{"formula": "a single Mo adatom on Ru(0001) with Ir in a quarter of its top layer", "xc": "transition-state theory on r²SCAN+rVV10", "remark": "not checked against measurements; the added element's arrangement is assumed", "adatom hop rate per path along the easy diffusion direction at 25 °C [s⁻¹]": 15, "adatom hop rate per path along the easy diffusion direction at 100 °C [s⁻¹]": 2800, "adatom hop rate per path along the easy diffusion direction at 250 °C [s⁻¹]": 1.1e+06, "adatom hop rate per path along the easy diffusion direction at 400 °C [s⁻¹]": 3e+07}
{"formula": "ZnTe (zinc telluride)", "case": "nitrogen at the tellurium position", "xc": "DD-RSH-CAM", "nearest-neighbor N-Zn distance (charge state -1) [Å]": 1.99, "displacement of N from the lattice site in charge state -1 [Å]": 0.00}